Simulation summary

LDA predicts that the Pb_Li defect in H6 Li1 Na2 Rh1 [Fm-3m] (substituted fraction x = 1/4) has a calculated widest band gap in the vicinity of the Fermi level of 0.965 eV and a calculated HOMO-LUMO gap of 0.000 eV.
OFR2 gives an Al1 Ir1 Rh1 Zn1(1 1 0) slab [F-43m] (film 6.3 angstroms in thickness) (remark: doubtful: it includes the strain energy of another functional's geometry) a surface formation energy of 2.18 J/m2.
r2SCAN+rVV10 gives a neutral F interstitial in FrPbCO3F [P-6m2] (28-atom cell, from the pure elements) a defect formation energy of -0.74 eV.
r²SCAN gives the (100) surface of Ba4SbTe2Br [I4/mmm] (10.3 Å film) a calculated E_g of 1.00 eV.
HSE gives Sb substituting for Nb in BaNbO3 [P63/mmc] (1 in 8) (remark: doubtful: it includes the strain energy of another functional's geometry) a substitution energy of 4.54 eV.
GGA-PBEsol predicts that the Ag_Ru defect (14-fold site) in Ge1 Ru6 Si5 [Pmmm] (substituted fraction x = 1/12) has a density of electronic states g(E) within roughly 0.4 eV on either side of the Fermi level of 0.345 states/eV per atom.
r²SCAN predicts that an Al2 Ca1 Pt1(11-20) slab [R3m] (film 8.6 angstroms in thickness) has a density of electronic states g(E) within roughly 0.2 eV on either side of the Fermi level of 0.433 states/eV per atom.
HSE predicts that the V_Si⁰ defect (6-fold site) in Ni2 Si3 [P63/mmc] (supercell of 40 atoms) has a density of electronic states g(E) within roughly 0.4 eV on either side of the Fermi level of 0.266 states/eV per atom.
r2SCAN-L gives the V_Sb⁰ defect (next to 4 Ag and 2 Sn) in Ag1 Sb5 Sn4 [I4/mmm] (supercell of 50 atoms) a density of electronic states g(E) within roughly 0.4 eV on either side of the Fermi level of 0.491 states/eV per atom.
PET-OMat-S (machine-learned potential) gives a neutral Hg vacancy in HgRhF6 [R-3] (32-atom cell, from the pure elements) a defect formation energy of 2.45 eV.
SCAN+rVV10 gives the Se_Br defect in a sheet of LaBr2 (lanthanum dibromide) (substituted fraction x = 1/24) (remark: doubtful: the cells may differ in a second way, such as a distortion that only some of them made, so their differences needn't come from the stated change) a workfunction of 4.07 eV.
rVV10 predicts that InGa2Te3 [Cm] has an E_f of -0.31 eV atom⁻¹.
r²SCAN gives the V_Si⁰ defect (site 3 of 7) in C1 Si13 [Imm2] (supercell of 28 atoms) (remark: doubtful: the moment doesn't fit the electron count, so bands are partly filled on this k-mesh) a net magnetic moment of the simulation cell (spin only) of 0.874 Bohr magnetons and a max. atomic spin moment m_s of 0.397 Bohr magnetons.
optPBE-vdW predicts that an Al1 Ga2 Pd2(11-20) slab [P-3m1] (film 8.4 angstroms in thickness) (remark: doubtful: it includes the strain energy of another functional's geometry) has a surface formation energy of 1.11 J/m2.
GGA-PBEsol gives Co6Zn2CdSi3 [Cmmm] (remark: doubtful: it relaxed to a cell whose proportions differ from the given one's by over 8%) a density of electronic states g(E) within roughly 0.4 eV on either side of the Fermi level of 0.588 states/eV per atom, a Voigt–Reuss–Hill shear modulus of 97.23 GPa, a VRH Young's modulus of 250.0 GPa, an ω_max(Γ) of the simulation cell of 411.2 cm⁻¹, an energy relative to the composition-weighted average of Co2ZnSi and Co2CdSi in their P4/mmm forms of 16.93 meV per atom and a Voigt-Reuss-Hill Poisson ratio ν_VRH of 0.286.
HSEsol gives O substituting for B in YFeCo3B [P6/mmm] (1 in 6) a density of electronic states g(E) within roughly 0.4 eV on either side of the Fermi level of 0.239 states/eV per atom, a spin polarization ratio near the Fermi energy of 10.50 %, a net magnetic moment of the simulation cell (spin only) of 38.97 Bohr magnetons and a max. atomic spin moment m_s of 3.167 Bohr magnetons.